Within DFT-r2SCAN, Cu3Ti4Te8 (P-3m1) is found to have an atomic volume of 23.3 A^3/atom.
Tl(SO4)F (C2/c) was studied in r2SCAN+rVV10, where its rigidity modulus equals 14 GPa and its E equals 36 GPa.
ZrV17B36(10-13) (P6/mmm) was studied in DFT-r2SCAN, where its surface formation energy equals 2.74 J/m2.
Ti4Co2Ge3 (Amm2) was studied in DFT-r2SCAN, where its K0 equals 148 GPa.